Computed values

c-Si, Pt at an interstitial site, charge +1, spin 1/2, about C2h symmetry, nucleus: Si with 4 Si at 2.32 to 2.36 Å, 2.32 Å from the atom with the most spin, mean of 2 alike
functional: HSE06
remark: probably depends on the cell's size; the isotropic part lacks core polarization
eigenvalue of A(²⁹Si) closest to zero: 3.01 MHz
²⁹Si principal hyperfine coupling constant (intermediate in magnitude): 4.98 MHz
²⁹Si A-tensor eigenvalue of greatest magnitude: 5.61 MHz